Simulation summary

MS2 run on antifluorite Rb2S (Fm-3m), -1.6% biaxial strain in the (001) plane (remark: doubtful) finished: directionally averaged hole effective mass (harmonic mean) = 2.783 m0
PBEsol run on ordered Ga0.5Al0.5Sb (P-4m2) finished: directionally averaged hole effective mass (harmonic mean) = 0.092 m0
r2SCAN run on zincblende BP, -0.75% biaxial strain in the (110) plane finished: directionally averaged hole effective mass (harmonic mean) = 0.267 m0, energy relative to the unstrained structure = 1.983 meV/atom, half-trace of the in-plane stress tensor (compression negative) = -3.542 GPa
LDA run on ordered Cs0.5Rb0.5H (P4/mmm) finished: directionally averaged hole effective mass (harmonic mean) = 0.553 m0, Voigt–Reuss–Hill shear modulus = 8.74 GPa, Young's modulus E in the Hill approximation = 21.49 GPa, maximum zone-centre vibrational frequency of the computational cell = 613.3 cm⁻¹, energy relative to the composition-weighted average of CsH and RbH in their Fm-3m forms = 13.72 meV/atom, polycrystalline Poisson's ratio ν (Hill average) = 0.230
WC run on rocksalt SrSe finished: directionally averaged hole effective mass (harmonic mean) = 0.406 m0
LDA run on ordered Cs0.25Rb0.75I (Pm-3m) finished: directionally averaged hole effective mass (harmonic mean) = 0.887 m0, Voigt–Reuss–Hill shear modulus = 5.90 GPa, Young's modulus E in the Hill approximation = 15.60 GPa, maximum zone-centre vibrational frequency of the computational cell = 96.57 cm⁻¹, energy relative to the composition-weighted average of RbI and CsI in their Fm-3m forms = 8.850 meV/atom, polycrystalline Poisson's ratio ν (Hill average) = 0.323
PBE run on ordered Sc0.5In0.5N (R3m) finished: directionally averaged hole effective mass (harmonic mean) = 0.946 m0
r2SCAN run on AlBPSb (P3m1), at 12 GPa finished: directionally averaged hole effective mass (harmonic mean) = 0.302 m0
WC run on ordered Cs0.75K0.25F (Pm-3m) finished: directionally averaged hole effective mass (harmonic mean) = 1.658 m0
PBEsol run on MgAl2O4 spinel (Fd-3m) finished: directionally averaged hole effective mass (harmonic mean) = 2.663 m0
PBEsol run on B1 SrO, +0.5% biaxial strain in the (111) plane finished: directionally averaged hole effective mass (harmonic mean) = 0.803 m0, energy relative to the unstrained structure = 0.420 meV/atom, half-trace of the in-plane stress tensor (compression negative) = 0.919 GPa
PBE+D3(BJ) run on CsAu (Pm-3m), -2.4% uniaxial strain along [001] finished: directionally averaged hole effective mass (harmonic mean) = 0.165 m0, energy relative to the unstrained structure = 1.085 meV/atom, uniaxial stress (+ tensile, − compressive) = -0.364 GPa
PBEsol run on ordered Mg0.5Cd0.5Se (P3m1), on the lattice of MgZnSe2 finished: directionally averaged hole effective mass (harmonic mean) = 0.358 m0
mBJ run on wurtzite AlN (P6_3mc), at 3 GPa finished: directionally averaged hole effective mass (harmonic mean) = 0.758 m0
mBJ run on alpha-Zr2N2S finished: directionally averaged hole effective mass (harmonic mean) = 0.507 m0
PBEsol run on 3C-SiC (F-43m), +1% biaxial strain in the (110) plane finished: directionally averaged hole effective mass (harmonic mean) = 0.493 m0, Voigt–Reuss–Hill shear modulus = 183.8 GPa, Young's modulus E in the Hill approximation = 425.7 GPa, energy relative to the unstrained structure = 3.402 meV/atom, half-trace of the in-plane stress tensor (compression negative) = 5.449 GPa; vs expt.: unstrained SiC (3C, F-43m): hole mass 0.45 m_e; unstrained SiC (β (3C), F-43m): Young's modulus 480 GPa (single crystal, whiskers, along whisker axis); unstrained SiC (β, F-43m): shear modulus 168 GPa (single crystal, unrelaxed, resolved on {111}<110> slip system, from measured elastic constants)
PBEsol run on BeZnS2 (P-4m2) finished: directionally averaged hole effective mass (harmonic mean) = 0.432 m0
r2SCAN run on ordered In0.5Al0.5P (P-4m2) finished: directionally averaged hole effective mass (harmonic mean) = 0.277 m0
PBE run on zinc-blende ZnS (F-43m) finished: directionally averaged hole effective mass (harmonic mean) = 0.365 m0, Voigt–Reuss–Hill shear modulus = 33.12 GPa, Young's modulus E in the Hill approximation = 86.00 GPa, elastic stiffness c11 = 98.07 GPa, elastic stiffness c12 = 57.53 GPa; vs expt.: hole mass 0.59 m_e (zincblende, 300 K), shear modulus 31.2 GPa (β), Young's modulus 74 GPa (polycrystal, standard CVD), C11 101 GPa (zincblende, single crystal, 298 K), C12 65 GPa (sphalerite, single crystal, 298 K)
rSCAN run on Ga2AlPSb2 (I-4m2) finished: directionally averaged hole effective mass (harmonic mean) = 0.151 m0
GLLB-SC run on rutile SnO2 (P42/mnm), at 1.5 GPa finished: directionally averaged hole effective mass (harmonic mean) = 1.790 m0
PBE run on BN (F-43m), +1% biaxial strain in the (111) plane, other dimensions held finished: directionally averaged hole effective mass (harmonic mean) = 0.522 m0, energy relative to the unstrained structure = 3.749 meV/atom, half-trace of the in-plane stress tensor (compression negative) = 9.840 GPa
PBEsol run on AlPSe4 (I-4) (remark: doubtful) finished: directionally averaged hole effective mass (harmonic mean) = 0.693 m0
PBE run on wurtzite ZnO (P6_3mc) finished: directionally averaged hole effective mass (harmonic mean) = 0.439 m0; vs expt.: hole mass 0.59 m_e (wurtzite)
PBE run on ordered Sc0.5Al0.5N (R3m), on the lattice of GaAlN2 (remark: doubtful) finished: directionally averaged hole effective mass (harmonic mean) = 3.713 m0
PBEsol run on TiSi3C4 (P-4m2), +2% biaxial strain in the (001) plane, other dimensions held finished: directionally averaged hole effective mass (harmonic mean) = 0.666 m0, energy relative to the unstrained structure = 12.01 meV/atom, half-trace of the in-plane stress tensor (compression negative) = 8.717 GPa
LDA run on Sc2AlN3 (I4/mmm), +4.5% uniaxial strain along [001] (remark: doubtful: the gap is so narrow that the bands may be inverted) finished: directionally averaged hole effective mass (harmonic mean) = 0.318 m0
MS2 run on NaAsCO (R3m) finished: directionally averaged hole effective mass (harmonic mean) = 1.526 m0
PBEsol run on GaAl3As4 (P3m1) finished: directionally averaged hole effective mass (harmonic mean) = 0.210 m0
TPSS run on CuBr (P6_3mc) finished: directionally averaged hole effective mass (harmonic mean) = 0.602 m0; vs expt.: CuBr (F-43m): hole mass 1.4 m_e (from emission band temperature shift, exciton-electron collision emission)
PBE run on InGaN2 (P3m1), +1.2% biaxial strain in the (0001) plane finished: directionally averaged hole effective mass (harmonic mean) = 0.154 m0
r2SCAN run on Al3BN2P2 (P-4m2) (remark: doubtful) finished: directionally averaged hole effective mass (harmonic mean) = 0.437 m0